With rev-vdW-DF2, we obtain for SiH3SiH2* on Si-terminated NbSi2(10-12) precovered with 13.7 Si*/nm² (simulation cell of 1.53 nm² in the surface plane) (remark: the layer has a lower arrangement that the search missed) a shortest Si_ads–Si_surf distance of 2.35 Å, a longest silicon-hydrogen bond length in the adsorbate of 1.50 Å and a d(Si–Si) in the adsorbate of 2.35 Å.
With rev-vdW-DF2, we obtain for SiH3SiHSiH3 adsorbed on Si-terminated tetragonal WSi2(112) precovered with 14.5 F per nm² (1.24 nm² cell) (remark: the surface itself rearranges; the layer rearranges into a higher form than its reference, and a lower one may exist; the layer has a lower arrangement that the search missed; may include a further rebuilding of the surface) a shortest Si_ads–Si_surf distance of 2.41 Å, a longest silicon-hydrogen bond length in the adsorbate of 1.50 Å and a d(Si–Si) in the adsorbate of 2.36 Å.
Calculations on SiH2Cl_ad on the Si termination of tetragonal MoSi2(112) already bearing F adatoms at an areal density of 16.9 nm⁻² (simulation cell of 1.24 nm² in the surface plane) with rev-vdW-DF2 (remark: the surface itself rearranges; the layer rearranges into a higher form than its reference, and a lower one may exist; the layer has a lower arrangement that the search missed; may include a further rebuilding of the surface) yield a shortest Si_ads–Si_surf distance of 2.39 Å, a d_Si–H of the adsorbed species of 1.49 Å and a d_Si–Cl of the adsorbed species of 2.05 Å.
Calculations on SiH3 adsorbed on the Si-terminated (011) surface of MnP-type RhSi (axes b < a < c) with 12.6 Si per nm² adsorbed beforehand (simulation cell of 1.58 nm² in the surface plane) with rev-vdW-DF2 (remark: the search may have missed a lower arrangement of the layer) yield a shortest Si_ads–Si_surf distance of 2.36 Å and a longest silicon-hydrogen bond length in the adsorbate of 1.50 Å.